DFT results

[GGA-PBEsol] (111) cubic Co surface in Fd3̄m, no. 227, 9.4 Å film: density of states N(E) averaged over approximately E_F ± 0.2 eV = 1.172 states/eV per atom, electron spin polarization in an energy window around E_F = -66.57 %, largest local spin magnetic moment μ_spin = 1.848 Bohr magnetons
[LDA] TiMoSi2 in P21/m, (010) surface, 7.9 Å film: density of states N(E) averaged over approximately E_F ± 0.2 eV = 0.817 states/eV per atom
[GGA-PBE] TaNbC2 in P4/mmm, (110) surface, 6.7 Å film: density of states N(E) averaged over approximately E_F ± 0.2 eV = 0.380 states/eV per atom
[LDA] (010) orthorhombic TaW₂Mo surface in Cmm2, no. 35, 6.8 Å film: density of states N(E) averaged over approximately E_F ± 0.2 eV = 0.952 states/eV per atom
[GGA-PBEsol] (101) tetragonal RbFe₂Bi₂ surface in I4/mmm, no. 139, 3.5 Å film: density of states N(E) averaged over approximately E_F ± 0.2 eV = 0.515 states/eV per atom, electron spin polarization in an energy window around E_F = -60.09 %, largest local spin magnetic moment μ_spin = 2.390 Bohr magnetons
[r²SCAN] (101̄0) trigonal VMoN₂ surface in P3̄m1, no. 164, 9.6 Å film: density of states N(E) averaged over approximately E_F ± 0.2 eV = 0.480 states/eV per atom
[GGA-PBE] orthorhombic TiSi in Cmmm, no. 65: density of states N(E) averaged over approximately E_F ± 0.2 eV = 0.541 states/eV per atom, mean Fermi speed = 4.410 10⁵ m/s
[GGA-PBEsol] (100) orthorhombic ordered Zr₀.₅Ti₀.₅Si surface in Pmn2₁, no. 31, 5.6 Å film: density of states N(E) averaged over approximately E_F ± 0.2 eV = 0.531 states/eV per atom